ZnCuSi2O6 in Cm / r²SCAN (remark: doubtful: it includes the strain energy of another functional's geometry) / excess enthalpy over a mechanical mixture of Cm ZnSiO3 and Cm CuSiO3: 10.13 meV per atom